When tetragonal LuTi2Ga4 (space group I4/mmm) is calculated with r2SCAN (remark: metallic, and in good metals electrons carry most of the heat), the B/G ratio is 1.62, the longitudinal speed of sound is 5.05 km/s, the transverse acoustic velocity is 2.94 km/s, the average acoustic velocity is 3.26 km/s, the characteristic Debye temperature Θ is 376 K and the minimum phonon thermal conductivity is 0.91 W/(m K).

We ran r2SCAN on tetragonal SrRhPtGa2 (space group I-4m2) and found that its Sr-4d N(EF) per eV per Sr atom is 0.38, its Rh-4d N(EF) per eV per Rh atom is 0.35, its Pt-5d N(EF) per eV per Pt atom is 0.13, its Ga-4s N(EF) per eV per Ga atom is 0.055 and its Ga-4p N(EF) per eV per Ga atom is 0.37.

When orthorhombic FeAl5 (space group Pmma) is calculated with r2SCAN, the largest local spin moment inside an integration sphere is 1.01 μB.

When tetragonal CuFeI4 (space group I-4) is calculated with r2SCAN+U+rVV10, the calculated bandgap energy is 0.8 eV.

We ran r2SCAN on monoclinic Sr3Ca2Rh2 (space group C2/m) and found that its average volume per atom is 32 Å3/atom.

When tetragonal ScNi2B2 (space group I4/mmm) is calculated with r2SCAN, the site-projected magnetic moment of Ni is 0.12 μB.

We ran r2SCAN on tetragonal YPtGa6 (space group P4/mmm) and found that its unscreened Drude plasma energy is 5.12 eV, its lowest of the three principal unscreened plasma energies is 4.18 eV, its ħω of the lowest plasmon is 14.49 eV, its quasi-static Q_LSPR (−ε1/ε2) at 633 nm is 0.12, its absorptance averaged over the solar spectrum in the opaque limit is 35 % and its daylight transmittance of a 10 nm film is 17 %.

We ran r2SCAN+rVV10 on Na2LaBiSe4 (space group P2/m) and found that its electron occupation of the 5d subshell per lanthanum atom is 1.8, its electron occupation of the 4f subshell per lanthanum atom is 0.2, its DOS-weighted average of E − E_VBM over occupied La 4f states is -0.95 eV, its electron occupation of the 6s subshell per bismuth atom is 2.0, its DOS-weighted average of E − E_VBM over occupied Bi 6s states is -9.86 eV and its electron occupation of the 6p subshell per bismuth atom is 2.2.